Computed values

Task: estimate the HSE06-D3(BJ)//r2SCAN+rVV10 with a ωB97M-V cluster correction result for the etch step (*O)3Ge(OH) + HF(g) + H2O(g) → (*O)3GeF + H2O(g) + H2O(g) (HF replacing OH, with H2O as the proton's relay; Ge in place of the reacting Si atom) on α-cristobalite SiO2(101) with 4.9 single silanols per nm² (1.63 nm² cell) (remark: r2SCAN+rVV10 missed its lab check on barriers; a lower path may exist).
Answer: E(TS) − E(adsorbed reactants) 0.81 eV, transition-state energy minus the sum of the isolated reactant energies -0.40 eV, backward barrier from the surface-bound products 0.73 eV and ΔE_overall (maximum of later-state minus earlier-state energy, incl. desorption) 1.11 eV

Task: estimate the rev-vdW-DF2//r2SCAN+rVV10 result for the reaction HfCp2Cl2 → Hf(C5H5)2Cl* + Cl* (HfCp2Cl2 = dichlorobis(cyclopentadienyl)hafnium) on bare Pt(111) slab (lateral cell area: 1.07 nm²) (remark: r2SCAN+rVV10 missed its lab check on barriers; a lower, reacted state exists; its electronic state is in doubt; the saddle covers only part of the step; the saddle may be that of another motion).
Answer: ETS − EIS, with the adsorbed state as initial state (IS) 0.29 eV

Q: What does r2SCAN+rVV10 give for the etch step COF2(g) → COF (on 1 Hf and 1 O) + F (on 2 Hf) (COF2 breaking its C-F bond) on pristine amorphous HfO2 surface (lateral cell area of 1.19 nm²) (remark: not checked against measurements; no saddle was found; one patch of a glass that a learned potential made; the barrier from the intact adsorbed state is unknown)?
A: The forward activation energy, relative to the initial state (IS) is 0.00 eV.

Task: estimate the HSE06-D3(BJ)//r2SCAN+rVV10 result for the reaction O-H* + Si2H6 → O-SiH3* + SiH4 on OH-terminated amorphous Al2O3 (7.2 OH nm⁻²) (lateral cell area: 1.11 nm²) (remark: r2SCAN+rVV10 missed its lab check on barriers; includes a surface proton's move; one patch of a glass that a learned potential made; other bonds change too; the slab has a lower form).
Answer: ETS − EIS, with the adsorbed state as initial state (IS) 0.91 eV

Task: estimate the r2SCAN+rVV10 result for the etch step (*Si)3Si(NH2) + HF(g) → (*Si)2SiF(NH2) + *SiH (HF breaking the Si-Si back bond) on Si(111) surface with each topmost Si atom bonded to one H atom (periodic slab with a lateral area of 1.15 nm²) (remark: this method missed its lab check on barriers).
Answer: E(TS) − E(adsorbed reactants) 1.94 eV, transition-state energy minus the sum of the isolated reactant energies 1.40 eV and reverse barrier 1.82 eV

Q: What does ωB97M-V//r2SCAN+rVV10 give for the reaction N-TaCl4* + NH3 → N-TaCl3(NH2)* + HCl (co-reactant's ligand exchange; following N-H* + TaCl5 → N-TaCl4* + HCl; the grafted Ta is bonded to one N of the surface; one surface proton has also moved) on β-Si3N4(0001) terminated with 6.0 NH2 and 6.0 NH groups per nm² (1.50 nm² slab cell) (remark: r2SCAN+rVV10 missed its lab check on barriers; the saddle may be that of another motion)?
A: The surface reaction barrier from the adsorbed reactant, E_act is 1.26 eV, the ΔE‡ measured from the infinitely separated reactants is 0.32 eV and the reverse barrier from an intermediate is 0.45 eV.

Task: estimate the HSE06-D3(BJ)//r2SCAN+rVV10 result for the reaction GeH4(g) → GeH3* + H* (dissociative adsorption) at the two atoms of one dimer (bare Ge and bare Ge) on Si(001)-(2×1):H surface, apart from the reacting sites (2.36 nm² slab cell) (remark: r2SCAN+rVV10 missed its lab check on barriers).
Answer: surface reaction barrier from the adsorbed reactant, E_act 0.59 eV, ΔE‡ measured from the infinitely separated reactants 0.16 eV, reverse barrier 2.21 eV and effective energy barrier (largest climb from any state to any later state on the path) 0.59 eV

Q: What does RPBE//r2SCAN+rVV10 give for the etch step *Al + *NH2 + HCl(g) + H2O(g) → *Al-Cl + H2O(g) + NH3(g) (HCl turning NH2 into NH3, with H2O as the proton's relay) on AlN(0001), with NH2 on three in four of the top Al atoms and NH3 on the rest (1.00 nm² cell) (remark: not checked against measurements; the polar slab has an unscreened field)?
A: The Ea (relative to an intermediate) is 1.10 eV, the relative energy of the transition state, with the separated reactants as zero is 0.19 eV and the backward barrier from the adsorbed product state is 1.30 eV.

Task: estimate the r2SCAN+rVV10 result for the reaction OH* + EtOH → OEt* + H2O (EtOH = ethanol) on TiN(111) ending in a complete oxygen layer at the would-be nitrogen sites, with every third O atom bonded to H (lateral cell area: 0.93 nm²) (remark: this method missed its lab check on barriers).
Answer: ETS − EIS, with the adsorbed state as initial state (IS) 2.32 eV and transition-state level, with the zero of energy at the separated reactants 1.53 eV

Task: estimate the r2SCAN+rVV10 result for the reaction toluidine → C7H8N* + H* (by N-H scission; toluidine = p-toluidine) on bare Cu(111) (0.88 nm² cell) (remark: this method missed its lab check on barriers).
Answer: ETS − EIS, with the adsorbed state as initial state (IS) 1.35 eV and transition-state level, with the zero of energy at the separated reactants 0.03 eV

Q: What does r2SCAN+rVV10 give for the etch step *RhCl + *Cl → RhCl2(g) (the Rh is an adatom, and takes Cl from the terrace) on Cl-covered Rh(111) (1.0 Cl atoms per nm² on the terrace) (lateral cell area of 0.99 nm²) (remark: not checked against measurements; a higher saddle may lie on the way; r2SCAN+rVV10's magnetism here may be an artefact)?
A: The reaction barrier is 0.10 eV and the backward barrier from the adsorbed product state is 0.30 eV.